{"formula": "near-interfacial V_O defect with one S atom added, a-Al2O3 on a-InGaZnO4", "case": "1.5 Å into the a-InGaZnO4 from interface 1", "xc": "HISS", "remark": "one site in one model; a metastable level in HSE06; the same calculation in HSE06 missed its lab check", "(+1/0) charge transition level above the VBM of amorphous InGaZnO4 [eV]": 1.60}
{"formula": "an O vacancy with added 2 H near the interface of amorphous SiO2 on amorphous InGaZnO4 (model 2)", "case": "1.3 Å into the amorphous InGaZnO4 from interface 2", "xc": "TASK", "remark": "one site in one model; the passivant doesn't stay bonded at the defect; an unsure charge correction; the same calculation in HSE06 missed its lab check", "(+4/+2) charge transition level above the VBM of amorphous InGaZnO4 [eV]": 1.41}
{"formula": "near-interfacial V_O defect with one F atom added, a-HfO2 on a-InGaZnO4", "case": "1.0 Å into the a-InGaZnO4 from interface 1", "xc": "TASK", "remark": "one site in one model; one charge is only metastable; the glass itself may hold the carrier; includes a wider rearrangement of the stack; the same calculation in HSE06 missed its lab check", "(+1/-1) charge transition level above the VBM of amorphous InGaZnO4 [eV]": 3.01}